- bare a-InGaZnO₄, surface Ga atom (bonded to 4 O, and to N of the adsorbate; 2.0 Å below the adsorbate-free surface's top heavy atom) beside intact adsorbed Sn(NMe2)4, areal coverage of 0.86 per square nanometer: r2SCAN ΔSCF on r2SCAN+rVV10 geometries (remark: its lab check passed, but had no case like this; one small patch, and a learned potential made the glass; its calibration, in a metal, may not carry over) core-level Ga 2p3/2 binding energy (from the vacuum level of the adsorbate-free surface, calibrated to one measured line) 1123.16 eV